Q: What does rev-vdW-DF2 give for nitrogen interstitial in the subsurface region of PtSi(011) (Si-terminated) (axes b < a < c, 1.3 N atoms/nm², most stable site up to 2.37 Å deep) (remark: a whole plane shifted sideways, so it may depend on the slab's size)?
A: The N local vibrational mode (LVM) frequency, lowest of three, host frozen is 450 cm⁻¹, the N vibrational frequency (second highest of three modes, frozen lattice) is 625 cm⁻¹ and the highest of three vibrational eigenfrequencies with only the N atom free to move is 689 cm⁻¹.

Task: estimate the rev-vdW-DF2 result for atomic nitrogen on Rh(100) (least strongly bound atom of the N adlayer (5.2 nm⁻², 3 per cell), lowest-energy site, other adatoms remaining on the surface).
Answer: N local vibrational mode (LVM) frequency, lowest of three, host frozen 362 cm⁻¹, N vibrational frequency (second highest of three modes, frozen lattice) 369 cm⁻¹ and highest of three vibrational eigenfrequencies with only the N atom free to move 374 cm⁻¹

Task: estimate the rev-vdW-DF2 result for subsurface interstitial N under the Al-terminated Al3Ti(110) surface (the most weakly bound atom of an adsorbed layer of 5.7 N atoms/nm² (4 per cell), with the others left on the surface, most stable site up to 2.15 Å deep).
Answer: N local vibrational mode (LVM) frequency, lowest of three, host frozen 369 cm⁻¹, N vibrational frequency (second highest of three modes, frozen lattice) 509 cm⁻¹ and highest of three vibrational eigenfrequencies with only the N atom free to move 669 cm⁻¹